Computed values

| crystal | case | functional | remark | reaction energy with each species adsorbed separately [eV] |
|---|---|---|---|---|
| elementary step MoO* → Mo* + O* on the Si-terminated Mo3Si(110) surface bearing 14.8 pre-adsorbed Si per nm² | 1.35 nm² of surface per periodic cell | RPBE//rev-vdW-DF2 | this method puts whole depositions too far uphill; the surface itself rearranges; an adsorbed state may be short-lived; the layer has a lower arrangement that the search missed | -0.53 |
| adsorbed Ti(CH2)Cl3 splitting into adsorbed TiCl3 and CH2 on the C54-TiSi2(131) slab (Si/Ti-terminated, axes a < b < c) | - | optB88-vdW//rev-vdW-DF2 | this method puts whole depositions too far uphill | -0.64 |
| elementary step HCOOH* → CHOH* + O* on Cl-covered Rh(211) with 5.6 preadsorbed Cl atoms per nm² | 1.07 nm² of surface per periodic cell | r2SCAN+rVV10//rev-vdW-DF2 | not checked against measurements; the slab's lower magnetic state isn't used | 0.60 |
| the reaction Si3H8* → SiH3SiHSiH3* + H* on Si-terminated PtSi(011) (axes b < a < c) precovered with 3.8 CH2CHCH2 per nm² | 1.58 nm² cell | rev-vdW-DF2 | not checked against measurements | -0.49 |